First-principles data

cubic O₃Y₂ (Ia3̄, No. 206), Ni_Y center, charge -1, spin 1, on the Y site with 6 O at a mean 2.28 Å, about S6 symmetry, nucleus: Ni with 6 O at 2.24 Å, part of the defect and with the most spin; DD-PBE0 on HSE06 geometries (remark: transition-metal guests' couplings missed their lab check; the orbital term is left out, and may be large); b(⁶¹Ni) (A∥ = a_iso + 2b) 8.43 MHz
A-La₂O₃, Ni_La center, charge +1, spin 2, about Cs symmetry, nucleus: Ni with 4 O at 1.86 to 1.93 Å, part of the defect and with the most spin; DD-PBE0 on HSE06 geometries (remark: transition-metal guests' couplings missed their lab check; a lower, rearranged state exists; the orbital term is left out, and may be large); b(⁶¹Ni) (A∥ = a_iso + 2b) 14.7 MHz
Si, Niᵢ-In_Si pair, charge 0, spin 1/2, about Cs symmetry, nucleus: Ni with 5 Si at 2.27 to 2.37 Å and 1 In at 2.53 Å, part of the defect and with the most spin; DD-PBE0 on HSE06 geometries (remark: transition-metal guests' couplings missed their lab check; the orbital term is left out, and may be large); b(⁶¹Ni) (A∥ = a_iso + 2b) 24.0 MHz